DFT results

compound	symmetry	system	functional	result
Br1 Ca2 H3	P3̄m1	T = 300 K	r2SCAN	90% quantile of the κL-weighted phonon frequency distribution 233 cm^-1
gallium titanium oxide (Ga₂TiO₅)	C2/c	T = 300 K	r2SCAN	50% quantile of the κL-weighted phonon frequency distribution 88 cm^-1; 90% quantile of the κL-weighted phonon frequency distribution 321 cm^-1
CsMn(CN)3	Fm-3m	at 600 K	r2SCAN	90% quantile of the κL-weighted phonon frequency distribution 345 cm^-1
Ga1 O3 P1 S1	P1	T = 600 K	r2SCAN	90% quantile of the κL-weighted phonon frequency distribution 127 cm^-1
B2 Ga2 O7 Sr1	Cmcm	T = 300 K	r2SCAN	50% quantile of the κL-weighted phonon frequency distribution 70 cm^-1
Ge1 O4 V1	I4̄	T = 300 K	r²SCAN+U	50% quantile of the κL-weighted phonon frequency distribution 61 cm^-1; 90% quantile of the κL-weighted phonon frequency distribution 183 cm^-1
Pd(SO4)2	C2/m	at 300 K	r²SCAN+rVV10	50% quantile of the κL-weighted phonon frequency distribution 80 cm^-1; 90% quantile of the κL-weighted phonon frequency distribution 299 cm^-1
β-copper(II) pyrovanadate	C2/c	T = 300 K	r2SCAN	90% quantile of the κL-weighted phonon frequency distribution 279 cm^-1
Co1 Mn1 O7 P2	P1	T = 300 K	r²SCAN+U	50% quantile of the κL-weighted phonon frequency distribution 94 cm^-1
Na3LiP2O7	C2221	at 300 K	r2SCAN	50% quantile of the κL-weighted phonon frequency distribution 72 cm^-1
Cu2 F1 O4 P1	C2/c	T = 300 K	r2SCAN	50% quantile of the κL-weighted phonon frequency distribution 118 cm^-1
zinc disulfate (ZnS₂O₇)	P1̄	T = 300 K	r2SCAN	90% quantile of the κL-weighted phonon frequency distribution 152 cm^-1
Al1 B2 Li1 O5	C2/c	T = 300 K	r2SCAN	90% quantile of the κL-weighted phonon frequency distribution 215 cm^-1
suolunite (Ca₂Si₂O₅(OH)₂·H₂O)	-	T = 300 K	r2SCAN	50% quantile of the κL-weighted phonon frequency distribution 69 cm^-1
CuAuF6	R-3	at 300 K	r2SCAN	50% quantile of the κL-weighted phonon frequency distribution 52 cm^-1; 90% quantile of the κL-weighted phonon frequency distribution 183 cm^-1
gillespite II (BaFeSi₄O₁₀)	-	T = 300 K	r²SCAN+U	50% quantile of the κL-weighted phonon frequency distribution 107 cm^-1
α-uranyl hydroxide	-	T = 300 K	r²SCAN+rVV10	90% quantile of the κL-weighted phonon frequency distribution 185 cm^-1
K2 Mo1 O8 P1 Sm1	Ibca	T = 300 K	r2SCAN	50% quantile of the κL-weighted phonon frequency distribution 118 cm^-1
palladium(II) nitrate (Pd(NO₃)₂)	P2₁/c	T = 300 K	r²SCAN+rVV10	50% quantile of the κL-weighted phonon frequency distribution 55 cm^-1; 90% quantile of the κL-weighted phonon frequency distribution 151 cm^-1
Sr4Zn6F19	I23	at 300 K	r2SCAN	50% quantile of the κL-weighted phonon frequency distribution 46 cm^-1; 90% quantile of the κL-weighted phonon frequency distribution 113 cm^-1
KNiGa₂(PO₄)₃·2H₂O	C2/c	T = 300 K	r²SCAN+U	50% quantile of the κL-weighted phonon frequency distribution 60 cm^-1
strontium magnesium molybdate (Sr₂MgMoO₆)	I4/m	T = 300 K	r2SCAN	50% quantile of the κL-weighted phonon frequency distribution 155 cm^-1; 90% quantile of the κL-weighted phonon frequency distribution 393 cm^-1
Cd1 O24 P6 Zr4	R3̄	T = 300 K	r2SCAN	50% quantile of the κL-weighted phonon frequency distribution 58 cm^-1
scandium selenite (Sc₂(SeO₃)₃)	P6₃/m	T = 300 K	r2SCAN	90% quantile of the κL-weighted phonon frequency distribution 166 cm^-1